Calculations on a Zn atom (bonded to 4 O; 3.99 Å from the defect) at interstitial H (charge -1; as H on metal; nearest metals Zn at 1.6 Å, Zn at 1.7 Å, In at 3.1 Å, In at 3.4 Å and Zn at 3.4 Å) in amorphous In-Ga-Zn oxide (In:Ga:Zn = 5:1:6) with DFT (r2SCAN) (remark: such values missed their lab check; a learned potential made the glass; usually not the lowest form at this charge; includes a lasting rearrangement of the glass; the sign means little, as η is near 1) yield a QCC C_Q for Zn-67 of -15.1 MHz and an EFG asymmetry parameter η of 0.99.
With DFT (r2SCAN), we obtain for F at a Σ = 5 (001) twist boundary in fcc Ir (solute on the Ir site 0.4 Å away from the interface plane, boundary area of 0.74 nm² per solute atom) (remark: this method missed its lab check) a segregation energy ΔE_seg from a bulk Ir substitutional site (negative if bound) of -1.64 eV.
Calculations on a thin-film GaN(0001) capacitor (wurtzite phase, MoO₂-terminated SrMoO₃(001) electrodes, short-circuited) (8 cation planes thick, cubic perovskite SrMoO3 strained to fit the film, abrupt single-domain model, planes counted from the interface that the polarization points away from) with r2SCAN+rVV10 (remark: not checked against measurements) yield a cation–anion polar displacement along the film normal in cation plane 7 of 0.62 angstrom and a cation–anion polar displacement along the film normal in cation plane 8 of 0.63 angstrom.
With optB88-vdW//rev-vdW-DF2, we obtain for acetylacetonate dissociation into CH₃CCHC(CH₃)O and O on the Al/Ru-terminated (110) surface of RuAl (acac: acetylacetonate) (remark: the same calculation in rev-vdW-DF2 missed its lab check) an activation barrier relative to the adsorbed reactant of 0.45 eV.
With DD-RSH-CAM, we obtain for the point defect Te_S in cubic ZnS an emission linewidth at 300 K for electron capture by the +1 charge state of 0.37 eV.
With r2SCAN with semicore states, we obtain for an O atom (bonded to 1 In and 3 Zn at 1.89 to 2.28 Å) in indium zinc oxide (amorphous, 1 In per 2 Zn) (quenched, defect-free, sample ID 4) (remark: such values missed their lab check; a learned potential made the glass) a ¹⁷O quadrupolar coupling constant C_Q of 2.47 MHz.
With PW6B95-D3(BJ)//ωB97X-D3(BJ), we obtain for the post-reaction complex for the gas-phase ligand metathesis TiHBr₃ + SiH₄ → TiH₂Br₂ + SiH₃Br (calculated as a singlet) (remark: not checked against measurements) a relative enthalpy at 298 K (vs. separated reactants) of 75.1 kJ mol⁻¹.
Calculations on an O atom (bonded to 2 Ga and 1 Zn at 1.84 to 2.01 Å) (the lower in coupling of 2 such) in gallium zinc oxide (amorphous, 1 Ga per 1 Zn) (quenched, defect-free, sample ID 8) with r2SCAN with semicore states (remark: such values missed their lab check; a learned potential made the glass; the sign means little, as η is near 1) yield a ¹⁷O quadrupolar coupling constant C_Q of -5.18 MHz.
Calculations on the reaction Ge-Ge + HCl → Ge-Cl + H-Ge of one molecule with one Ge-Ge bond in glassy GeSe (average of 3 typical bonds) with PBE0-D3(BJ) on r2SCAN+rVV10 geometries (remark: barely checked against measurements; a learned potential made the glass; probably about 0.2 eV too low, to judge by coupled cluster on molecules; many such bonds gave no path; at some sites a higher saddle may lie on the way) yield a ΔE‡ (relative to the separated gas molecule and glass) of 1.77 eV and an activation energy Ea from the lowest-energy pre-reaction state at the bond of 1.59 eV.
With PBEsol (partly with r2SCAN force constants) + T-matrix and Boltzmann transport, we obtain for the point defect Fe_Ga in monoclinic Ga₂O₃ (octahedral Ga site, charge state +1, 2 unpaired electrons, no free-carrier scattering, 1×10²⁰ cm⁻³, axes b < c < a) (remark: the same calculation in r2SCAN missed its lab check on dopants that give free carriers; the defect's scattering is probably a little low; leaves out scattering by the defect's spin or reorientation; the change in the bonds probably reaches beyond the atoms calculated; sensitive to a small gap between the defect's levels) a κL along a at 300 K of 12.2 W m⁻¹ K⁻¹, a lattice thermal conductivity along the b axis at 300 K of 20.1 W m⁻¹ K⁻¹ and a lattice thermal conductivity perpendicular to the ab plane at 300 K of 15.9 W m⁻¹ K⁻¹.
Calculations on randomly placed Cu atoms on Rh sites in Rh (space group Fm3̄m) (5.8 defects per 100 lattice sites) with DFT (PBEsol) yield a typical nearest-neighbour Cu–Cu separation of 3.37 angstrom, a typical nearest-neighbor distance from Cu to Rh of 2.65 angstrom and a typical nearest-neighbour Rh–Rh separation of 2.65 angstrom.
With rev-vdW-DF2, we obtain for SiH₂Cl₂(ads) → SiH₂Cl(ads) + Cl(ads) on acac-precovered (2.6 nm⁻²) Co/Si-terminated CoSi(100) (1.56 nm² cell, acac: acetylacetonate) (remark: this method missed its lab check on clean surfaces' barriers; the barrier may be too low, as DFT didn't follow the whole path) an Ea of the reverse step, with the products adsorbed apart as the reference of 1.41 eV and a transition-state energy referenced to the vapor-phase reactant of 0.43 eV.
Calculations on the point defect Ag_Si in quartz (SiO₂) (space group P3₂21) (net spin moment: 1 μB for charge 0, 0 μB for charge -1) with DD-r2SCAN yield a charge-state transition level (0/-) referenced to the VBM of 4.01 eV and a charge-state transition level (0/-) under the CBM of 6.57 eV.
With B3LYP-D4/C-PCM, we obtain for the second transition state in the aqueous cleavage of the Si-N bond of Si(OH)3-NH2 (a cluster model of silicon nitride) by H3PO4 (no further explicit waters, etchant at 1 mol/L, associative path; at this point: Si-N breaks) a d(Si–N) for the bond to the leaving group of 3.040 angstrom and an imaginary-mode frequency νi (magnitude) of 141 1/cm.
Calculations on Si₂H₆* dissociation to 2 SiH₃* on Mo(321) pre-covered with 7.2 Cl atoms/nm² (supercell area of 1.11 nm²) with harmonic transition-state theory on rev-vdW-DF2 (remark: this method missed its lab check on clean surfaces' barriers; the layer rearranges into a higher form than its reference, and a lower one may exist; an adsorbed state may be short-lived; it may split as it lands; only an estimate, as no saddle converged) yield a log10 of the forward rate constant in s⁻¹ at 200 °C of 9.7, a log10 of the forward rate constant in s⁻¹ at 300 °C of 10.2 and a log10 of the forward rate constant in s⁻¹ at 400 °C of 10.6.
Calculations on the reaction O-H* + MgCp2 → O-Mg(C5H5)* + CpH (first ligand exchange) on anatase TiO₂(001) with a terminal hydroxyl coverage of 4.7 OH/nm² (1.28 nm² supercell) with r2SCAN+rVV10 yield a Mg-O bond length of the newly formed bond in the product of 1.99 angstrom.
Calculations on the nonpolar orthorhombic Pbcn polymorph of HfO₂ at cation fractions of 6.25% La and 6.25% Nb (in-plane lattice fixed to the polar phase's (001) plane at -2% biaxial strain, most stable orientation of this phase, one Hf₂₈La₂Nb₂O₆₄ special quasirandom structure) with DFT (r2SCAN) (remark: not checked against measurements) yield a relative energy (polar Pca2_1 film = 0) of -24.4 meV per formula unit.
Calculations on Ge-doped AlAs (F-43m, 3.4×10²⁰ cm⁻³, 1.56% of Al sites substituted) (neutral dopants in a periodic supercell, undoped r2SCAN lattice parameters, without SOC) with DFT (r2SCAN) (remark: not checked against measurements) yield a VBM shift upon doping, with host-core alignment of -0.009 eV, a Bloch spectral weight of the VB edge of 100 %, a Ge contribution to the valence band maximum of 0.3 %, a VBM spin splitting (minority − majority) of 0.004 eV, a ΔEC on doping (host-core aligned) of -0.012 eV and a conduction-band-edge spectral weight after doping of 100 %.
With rev-vdW-DF2//r2SCAN+rVV10, we obtain for NO adsorption on clean P6_3mc ZnO(101̄0) (molecular adsorbate, areal density 0.75 nm⁻²) (remark: not checked against measurements) an adsorption energy, defined as E(adsorbate/surface) − E(surface) − E(free adsorbate) of -0.54 eV.
With DD-PBE0 on r2SCAN+rVV10 geometries, we obtain for the 8-formula-unit perovskite BaTiO₃ cell containing 2 Er in place of Ti and 1 vacant O site (stress-free P1 structure, lowest-energy arrangement identified) (remark: not checked against measurements; 4f levels left out) a theoretical energy gap of 4.44 eV.
With HSE06 ΔSCF, we obtain for a Ga atom (bonded to 3 N at 1.98 to 2.03 Å and 1 Ga at 2.62 Å; 1.8 Å from the defect's centre; 3.8 Å into the GaN from the interface) at an N vacancy (charge -1; 4.4 Å into the GaN from the interface) in a stack of SiO₂ film on the GaN(11̄00) substrate (remark: atoms' shifts narrowly missed their lab check; one small model of the interface) a ΔBE (Ga 2p, same atom, with defect minus without) of -0.97 eV.
Calculations on an Al_Si-Al_Si pair in sinoite (Si₂N₂O) (charge -1, spin 1/2, about C1 symmetry, nucleus: Si with 1 O at 1.63 Å and 3 N at 1.71 to 1.73 Å, 4.33 Å from the atom with the most spin) with hybrid DFT (HSE06) (remark: the isotropic part lacks core polarization) yield a ²⁹Si Fermi contact term of -4.24 MHz and an axial spin-dipolar term b of the ²⁹Si A-tensor (A∥ = a_iso + 2b) of -0.63 MHz.
With r2SCAN with semicore states, we obtain for a Ga atom (bonded to 5 O at 1.84 to 2.29 Å) (the higher in coupling of 2 such) in amorphous In-Ga-Zn oxide (In:Ga:Zn = 2:3:1) (defect-free, quenched sample 7) (remark: such values missed their lab check; a learned potential made the glass) a ⁷¹Ga QCC (C_Q) of 20.0 MHz.
Calculations on a Zn atom (bonded to 4 O; 3.44 Å from the defect) at interstitial H (charge +1; as a hydroxyl; nearest metals Zn at 2.4 Å, Zn at 2.4 Å, Zn at 2.5 Å, In at 2.7 Å and Zn at 2.7 Å) in indium zinc oxide (amorphous, 1 In per 5 Zn) with DFT (r2SCAN) (remark: not checked against measurements; a learned potential made the glass; without the cell's charged background, about 0.2 eV higher per unit of positive charge; with the core hole its sign may differ) yield an initial-state ΔBE(Zn 1s) vs. the Zn mean in the defect-free film of 0.24 eV and a change in the atom's initial-state Zn 1s binding energy on introducing the defect of 0.16 eV.
With rev-vdW-DF2//r2SCAN+rVV10, we obtain for the reaction AlCl3(g) → AlCl2* + Cl* (dissociative adsorption) at the two atoms of one dimer (bare Si and bare Si) on otherwise H-covered 2×1 surface of 3C-SiC(001) (1.52 nm² supercell) (remark: not checked against measurements) a reaction energy from separated reactants to product of -2.65 eV.
Calculations on the band of the bend of OH bonded to Ga and In (mixed with the bend of OH bonded to two Zn; the 3rd highest in wavenumber of 3 such; one mode per cell) at the reacting site after the step O-H* + AlMe3 → O-AlMe2* + CH4 on a-InGaZnO₄ terminated by OH at an areal density of 6.9 nm⁻² (1.2 nm² surface cell) with r2SCAN+rVV10 (remark: not checked against measurements; one small patch, and a learned potential made the glass; the product may have lower forms) yield a surface-normal component of the infrared intensity per cell of 0.6 km/mol.
With r2SCAN+rVV10, we obtain for the reaction In-O + H2 → In-H + H-O of one molecule with one In-O bond in glassy In₂O₃ (one scissile bond of 2.11 Å picked for a low-energy TS, attacked In centre bearing 5 O, departing O bearing 4 In at 105°, 109° and 121° to the scissile bond) (remark: this method missed its lab check on reaction energies; a learned potential made the glass; other bonds change too; the search is unsure in glasses with a metal; reducing the cations instead may be far more favourable; the molecule falls apart with no barrier; the attacked bond doesn't fully break) a reaction energy relative to the gas-phase molecule and the pristine glass (negative = exothermic) of -0.28 eV.
With detailed balance with unit sticking on r2SCAN+rVV10//rev-vdW-DF2, we obtain for SiF₂ on the (111) surface of platinum (remark: the same calculation in rev-vdW-DF2 missed its lab check on binding energies) a lg(k_des/s⁻¹) at T = 200 °C of -24.3, a lg(k_des/s⁻¹) at T = 300 °C of -17.2 and a lg(k_des/s⁻¹) at T = 400 °C of -12.2.
Calculations on an In atom (bonded to 5 O; 3.82 Å from the defect) at an O vacancy holding one H (charge +1; as H on metal; the missing O was bonded to 4 Zn; nearest metals Zn at 1.9 Å, Zn at 2.0 Å, Zn at 2.0 Å, Zn at 3.0 Å and Zn at 3.5 Å) in amorphous In-Zn oxide (In:Zn = 1:3) with DFT (r2SCAN) (remark: such values missed their lab check, which had only other elements; a learned potential made the glass; the sign means little, as η is near 1) yield a nuclear quadrupole interaction constant C_Q(¹¹⁵In) of 298 MHz and an EFG asymmetry parameter η of 0.99.
With r2SCAN ΔSCF on r2SCAN+rVV10 geometries, we obtain for a surface Al atom (bonded to 3 N, and to N of the adsorbate; 0.1 Å above the adsorbate-free surface's top heavy atom; one of 2 alike) beside intact adsorbed Hf(NEtMe)4 on clean AlN(101̄0) surface (θ = 0.59 nm⁻²) (remark: its lab check passed, but had no case like this; partly dissociated, with a bond stretched by over 18%; its calibration, in a metal, may not carry over; at best metastable, as a reacted form is lower) an EB(Al 2p3/2) (adsorbate-free surface E_vac = 0, calibrated to one experimental line) of 77.36 eV.
With optB88-vdW//rev-vdW-DF2, we obtain for the reaction CO* → C* + O* on Si-terminated NbSi2(10-12) precovered with 11.7 O per nm² (1.53 nm² cell) (remark: the same calculation in rev-vdW-DF2 missed its lab check on clean surfaces' barriers; the surface itself rearranges; the layer rearranges into a higher form than its reference, and a lower one may exist; the layer has a lower arrangement that the search missed; may include a further rebuilding of the surface) an activation barrier relative to the adsorbed reactant of 0.32 eV.
With r2SCAN+rVV10//rev-vdW-DF2, we obtain for Ru(acac)3 adsorbed on Ru(0001) precovered with 15.7 Zn per nm² (1.59 nm² cell, acac: acetylacetonate) (remark: the same calculation in rev-vdW-DF2 missed its lab check on clean surfaces; it binds differently on the clean surface) a ΔE_ads relative to the clean surface (positive = weaker adsorption) of 3.06 eV.